Calculated properties

Crystal, Symmetry, System, Functional, Remark, Result
W, Im-3m, "ordered alloy with Nb substituting for 1 of 16 W atoms, neutral W15Nb cell of symmetry Pm-3m, in tension along [100], other stresses relaxed", r2SCAN meta-GGA, -, [010] lateral strain at a longitudinal tensile strain of 1% -0.3 %; [010] lateral strain at a longitudinal tensile strain of 2.5% -0.6 %; [010] lateral strain at a longitudinal tensile strain of 5% -1.3 %; [010] lateral strain at a longitudinal tensile strain of 7.5% -2.0 %; [010] lateral strain at a longitudinal tensile strain of 10% -2.7 %; [010] lateral strain at a longitudinal tensile strain of 12.5% -3.5 %
Ru, Fm-3m, "under a constant hydrostatic tension of 2 GPa, in tension along [111], other stresses relaxed, stress and strain counted from the hydrostatic state", r2SCAN meta-GGA, past the first instability in r2SCAN, lateral strain ε_lat normal to the plane containing the load axis and [1-10] at 5% longitudinal tensile strain -0.8 %; lateral strain ε_lat normal to the plane containing the load axis and [1-10] at 7.5% longitudinal tensile strain -1.1 %; lateral strain ε_lat normal to the plane containing the load axis and [1-10] at 10% longitudinal tensile strain -1.4 %; lateral strain ε_lat normal to the plane containing the load axis and [1-10] at 12.5% longitudinal tensile strain -1.7 %; lateral strain ε_lat normal to the plane containing the load axis and [1-10] at 15% longitudinal tensile strain -2.0 %; lateral strain ε_lat normal to the plane containing the load axis and [1-10] at 17.5% longitudinal tensile strain -2.3 %
BaTiO3, P4mm, "tetragonal perovskite structure, in tension along [111], other stresses relaxed", r2SCAN meta-GGA, "in r2SCAN the structure is unstable, or nearly so, even before it's strained", [1-10] lateral strain at a longitudinal tensile strain of 8.1% 1.1 %
Mo, Im-3m, "ordered alloy with La substituting for 1 of 16 Mo atoms, neutral Mo15La cell of symmetry Pm-3m, in tension along [100], other stresses relaxed", r2SCAN meta-GGA, -, lateral strain ε_lat normal to the plane containing the load axis and [010] at 1% longitudinal tensile strain -0.2 %; lateral strain ε_lat normal to the plane containing the load axis and [010] at 2.5% longitudinal tensile strain -0.6 %; lateral strain ε_lat normal to the plane containing the load axis and [010] at 5% longitudinal tensile strain -1.1 %; lateral strain ε_lat normal to the plane containing the load axis and [010] at 7.5% longitudinal tensile strain -1.7 %; lateral strain ε_lat normal to the plane containing the load axis and [010] at 8.8% longitudinal tensile strain -2.0 %; lateral strain ε_lat normal to the plane containing the load axis and [010] at 10% longitudinal tensile strain -2.3 %
NbN, Fm-3m, "under a constant hydrostatic pressure of 8 GPa, in tension along [100], other stresses relaxed, stress and strain counted from the hydrostatic state", r2SCAN meta-GGA, "in r2SCAN the structure is unstable, or nearly so, even before it's strained", [010] lateral strain at a longitudinal tensile strain of 1% -0.2 %; [010] lateral strain at a longitudinal tensile strain of 2.5% -0.4 %; [010] lateral strain at a longitudinal tensile strain of 5% -0.8 %; [010] lateral strain at a longitudinal tensile strain of 7.5% -1.3 %; [010] lateral strain at a longitudinal tensile strain of 10% -1.7 %; [010] lateral strain at a longitudinal tensile strain of 12.5% -2.0 %